Computed values

Q: What does transition-state theory on optB88-vdW//r2SCAN+rVV10 give for H2 adsorbed on a full inhibitor layer of thiophene (bound by thiophene → C4H3S* + ½ H2; 4.7 per nm²) on bare Cu(111) (1.48 nm² cell) (remark: r2SCAN+rVV10 missed its lab check on layers' densities and losses)?
A: The log10[k_des,mol (s⁻¹)] at 150 °C is 12.5, the log10[k_des,mol (s⁻¹)] at 250 °C is 12.5, the log10[k_des,mol (s⁻¹)] at 350 °C is 12.4 and the log10[k_des,mol (s⁻¹)] at 450 °C is 12.4.

Task: estimate the transition-state theory on ωB97M-V//r2SCAN+rVV10 result for H2 adsorbed on a full inhibitor layer of dichlorodimethylsilane (bound by SiMe2Cl2 + H* → SiC2H6Cl* + HCl; 2.8 per nm²) on amorphous SiO2 with 4.1 OH per nm² (1.45 nm² cell) (remark: r2SCAN+rVV10 missed its lab check on layers' densities and losses; one patch of a glass that a learned potential made; the slab has a lower form).
Answer: log10[k_des,mol (s⁻¹)] at 150 °C 12.7, log10[k_des,mol (s⁻¹)] at 250 °C 12.7, log10[k_des,mol (s⁻¹)] at 350 °C 12.7 and log10[k_des,mol (s⁻¹)] at 450 °C 12.6

Q: What does transition-state theory on rev-vdW-DF2//r2SCAN+rVV10 give for tris(tert-butoxy)(hydroxy)silane adsorbed on a full inhibitor layer of (dimethylamino)trimethylsilane (bound by SiMe3(NMe2) → SiC5H14N* + ½ H2; 2.0 per nm²) on clean tungsten (110) surface (A = 1.48 nm² per cell) (remark: not checked against measurements; with estimated vibrations)?
A: The log10[k_des,mol (s⁻¹)] at 150 °C is 11.7.

Q: What does transition-state theory on optB88-vdW//r2SCAN+rVV10 give for tricarbonyl(2,3-dimethylbutadiene)ruthenium adsorbed on chlorinated monoclinic HfO2(-111) slab with a terminal Cl density of 2.3 nm⁻² and a bridging Cl density of 6.9 nm⁻² (A = 1.31 nm² per cell) (remark: not checked against measurements; includes the strain of a crowded layer)?
A: The log10[k_des,mol (s⁻¹)] at 150 °C is 10.4, the log10[k_des,mol (s⁻¹)] at 250 °C is 11.9 and the log10[k_des,mol (s⁻¹)] at 350 °C is 12.9.

Task: estimate the transition-state theory on optB88-vdW//r2SCAN+rVV10 result for Mo(CO)6 adsorbed on a full inhibitor layer of 1-octanethiol (bound by OctSH → C8H17S* + ½ H2; 5.6 per nm²) on bare TiN(100) (1.78 nm² cell) (remark: not checked against measurements; with estimated vibrations).
Answer: log10[k_des,mol (s⁻¹)] at 150 °C 12.7